DFT results

Calculations on Ca_Hf–N_O in monoclinic HfO2 in P2_1/c (charge -2, spin 1/2, on the O site with 4 Hf at a mean 2.20 Å, about C1 symmetry, nucleus: Hf with 6 O at 2.04 to 2.30 Å and 1 N at 2.14 Å, 2.14 Å from the atom with the most spin) with HSE06 (remark: the isotropic part lacks core polarization) yield a ¹⁷⁷Hf isotropic hyperfine parameter a_iso of -19.3 MHz and an axial part (A∥ − A_iso)/2 of the ¹⁷⁷Hf hyperfine tensor of 1.00 MHz. Calculations on Hf_La–O_i in hexagonal La2O3 (charge +2, spin 1/2, about C1 symmetry, nucleus: Hf with 6 O at 2.05 to 2.27 Å, part of the defect, 3.2 Å from the atom with the most spin) with HSE06 (remark: the isotropic part lacks core polarization) yield a ¹⁷⁷Hf isotropic hyperfine parameter a_iso of -10.4 MHz and an axial part (A∥ − A_iso)/2 of the ¹⁷⁷Hf hyperfine tensor of -0.38 MHz. With HSE06, we obtain for vanadium replacing hafnium in hafnon (HfSiO4) (charge 0, spin 1/2, about D2d symmetry, nucleus: Hf with 8 O at 2.11 to 2.27 Å, 3.58 Å from the atom with the most spin, mean of 4 alike) (remark: hardly checked against measurements for such a metal; the isotropic part lacks core polarization) a ¹⁷⁷Hf isotropic hyperfine parameter a_iso of 1.30 MHz and an axial part (A∥ − A_iso)/2 of the ¹⁷⁷Hf hyperfine tensor of -0.16 MHz. With DD-PBE0 on HSE06 geometries, we obtain for Hf_Si–Mg_Si in α-quartz SiO2 in P3_221 (charge -1, spin 1/2, about C1 symmetry, nucleus: Hf with 5 O at 1.92 to 2.39 Å, part of the defect, 2.01 Å from the atom with the most spin) (remark: HSE06, which gave the structure, may spread the hole too far; the isotropic part lacks core polarization) a ¹⁷⁷Hf isotropic hyperfine parameter a_iso of -22.4 MHz and an axial part (A∥ − A_iso)/2 of the ¹⁷⁷Hf hyperfine tensor of 5.82 MHz. With r2SCAN on HSE06 geometries, we obtain for La on Zr's site next to a vacancy of O in HfZrO4 in Pc (polar orthorhombic phase, Hf and Zr in alternate (001) planes, charge 0, spin 1/2, on the O site with 1 Hf and 2 Zr at a mean 2.11 Å, about C1 symmetry, nucleus: Hf with 6 O at 2.04 to 2.20 Å, with the most spin) (remark: the isotropic part lacks core polarization) a ¹⁷⁷Hf isotropic hyperfine parameter a_iso of 154 MHz and an axial part (A∥ − A_iso)/2 of the ¹⁷⁷Hf hyperfine tensor of 10.8 MHz.